zinc-blende gallium(III) arsenide (F-43m, #216), Ga-site Cu, charge-state-specific ground-state geometry
functional: r2SCAN
(−/0) level relative to the valence band maximum: 0.13 eV
pressure coefficient of the energy separation from the VBM up to the (0/-1) level: 0 meV/GPa
pressure coefficient of EC − ε(0/-1): 111 meV/GPa
observed: GaAs (F-43m): defect level above the valence band = 0.44 eV (for Cu, acceptor, deep)

monoclinic IGZO (P2/m, #10), In-site Hf neighboring a vacancy on the Ga sublattice, Ga and Zn ordered in rows, charge -2, on the In site with 6 O at 2.15 to 2.21 Å, atom: O with 1 Ga at 1.80 Å and 2 Zn at 1.88 to 2.01 Å, 2.2 Å from the defect
functional: r2SCAN ΔSCF
remark: such values missed their lab check
O 1s binding energy shift with respect to the corresponding site in the pristine bulk: -1.83 eV
O 1s binding energy minus its site-averaged value in the defect-free lattice: -1.57 eV
O 1s BE shift due to initial-state effects, relative to the same lattice site in the pristine bulk: -1.87 eV
final-state contribution to the O 1s core-level shift relative to the same site in the perfect crystal: 0.04 eV

HfO₂ (polar orthorhombic Pca2₁) doped with Cd on 6.25% of the cation sublattice and charge-balanced by vacancies on 3.12% of O sites, stress-free, one Hf₃₀Cd₂O₆₂ SQS, monodomain, 1 = long axis, 3 = polarization direction with fluorite as the nonpolar reference
functional: r2SCAN+rVV10
remark: not checked against measurements
piezoelectric constant e33: -1.14 C/m2
piezoelectric constant e31: -1.18 C/m2
piezoelectric constant e32: -1.36 C/m2
piezoelectric constant e15: -0.13 C/m2
piezoelectric constant e24: 0.52 C/m2

substitutional Re on the Mo site in freestanding 2H-MoTe₂ monolayer
functional: r2SCAN+rVV10+SOC
remark: such values missed their lab check
(0/+) level relative to the valence band maximum: 0.55 eV
(0/+) level's depth below the conduction band minimum: 0.49 eV
charge-state transition energy E(+1/0) on the absolute vacuum scale: -4.39 eV
(−/0) level relative to the valence band maximum: 1.15 eV
(−/0) level's depth below the conduction band minimum: -0.11 eV
charge-state transition energy E(0/-1) on the absolute vacuum scale: -3.80 eV